Simulation summary

According to r2SCAN50, monoclinic V₂Se₃ (space group Cm, No. 8) has a theoretical widest band gap in the vicinity of the Fermi level of 3.791 eV and a theoretical E_LUMO − E_HOMO of 3.791 eV.